First-principles data

| formula | system | functional | remark | result |
|---|---|---|---|---|
| amorphous-phase Al2O3 | reaction Al-O + NH3 → Al-NH2 + H-O of one molecule with one Al-O bond, attack at the Al of one AlO4 unit, 1.77 Å bond taken as typical, leaving O shared by 3 Al at 115° and 118° to this bond | PBE0-D3(BJ) on r2SCAN+rVV10 geometries | the same calculation in r2SCAN+rVV10 missed its lab check on reaction energies; a learned potential made the glass; other bonds change too; the search is unsure in glasses with a metal; the attacked bond doesn't fully break | reaction energy ΔE referenced to the isolated molecule and the bare glass, negative if favorable 1.91 eV |
| breakdown of CH3C(C)CHCC already adsorbed on ruthenium (0001) into CH3C(C)CHC* and adsorbed C | - | RPBE//rev-vdW-DF2 | not checked against measurements | surface reaction energy ΔE, each adsorbate in its own cell -0.59 eV |
| Al(CH3CH(CH2)CH3)2F* dissociation to Al(CH3CH(CH2)CH3)F* + CH3CH(CH2)CH3* on the Al/Co termination of CoAl(110) | - | optB88-vdW//rev-vdW-DF2 | this method puts whole depositions too far uphill | surface reaction energy ΔE, each adsorbate in its own cell -0.19 eV |
| Cu2O(100) with a bridging OH density of 5.6 nm⁻², as a model of the native oxide on Cu | reaction O-H* + SiMe2(NMe2)2 → O-SiMe2(NMe2)* + HNMe2 (SiMe2(NMe2)2 = bis(dimethylamino)dimethylsilane), slab cell with a surface area of 1.43 nm² | r2SCAN+rVV10 | not checked against measurements | reaction energy from the separated reactants to the adsorbed products -1.63 eV; net reaction energy with reactants and products at infinite separation -1.19 eV; reaction energy for desorption of the gaseous product 0.44 eV |
| the reaction SiHI* → SiI* + H* on Cu(111) | - | rev-vdW-DF2 | not checked against measurements | surface reaction energy ΔE, each adsorbate in its own cell 0.06 eV |
| surface reaction CNH_ads → CN_ads + H_ads on single-crystal Ni(111) | - | optB88-vdW//rev-vdW-DF2 | not checked against measurements | surface reaction energy ΔE, each adsorbate in its own cell 0.05 eV |
| In0.5Ga0.5As (110) surface, no adsorbates | etch step *AsH2 + *AsH → *As + AsH3(g) (AsH3 forming from AsH2 and a neighbouring AsH; once the site has reacted with 3 HF), A = 1.46 nm² per surface cell | rev-vdW-DF2//r2SCAN+rVV10 | not checked against measurements; the alloy is an ordered stand-in; the initial surface may have a lower form | ΔEr for forming the separated products 1.20 eV; energy change of the surface reaction up to the adsorbed products, without desorption 0.58 eV |
| Mo(CO)2* dissociation into Mo(CO)* and CO* on Mo(111) | - | rev-vdW-DF2 | this method puts whole depositions too far uphill | surface reaction energy ΔE, each adsorbate in its own cell 0.11 eV |
| chlorine loss from adsorbed SiCl2F2 (SiCl2F2* → SiClF2* + Cl*) on the Si/Ti-terminated C54-TiSi2(131) slab with bulk axes a < b < c | - | r2SCAN+rVV10//rev-vdW-DF2 | not checked against measurements | surface reaction energy ΔE, each adsorbate in its own cell -2.30 eV |
| α-cristobalite SiO2(101) with 4.9 Si-H per nm² | reaction Si-H* + MoCl5 → Si-MoCl4* + HCl, 1.63 nm² cell | rev-vdW-DF2//r2SCAN+rVV10 | not checked against measurements | reaction energy from the separated reactants to the adsorbed products 0.48 eV; net reaction energy with reactants and products at infinite separation 0.70 eV; reaction energy for desorption of the gaseous product 0.22 eV |
| the reaction CCH2CH2CCCH2CHC* → CCH2CH2C* + CCH2CHC* on Ir(211) precovered with 3.7 O per nm² | 1.09 nm² cell | RPBE//rev-vdW-DF2 | not checked against measurements; the layer rearranges into a higher form than its reference, and a lower one may exist | surface reaction energy ΔE, each adsorbate in its own cell -0.10 eV |
| reaction Ti(N(CH3)2)3(NH2)(Cp)* + H* → Ti(N(CH3)2)2(NH2)(Cp)* + HN(CH3)2* on N/Ti-terminated TiN(100) | - | rev-vdW-DF2 | this method puts whole depositions too far uphill | surface reaction energy ΔE, each adsorbate in its own cell -1.88 eV |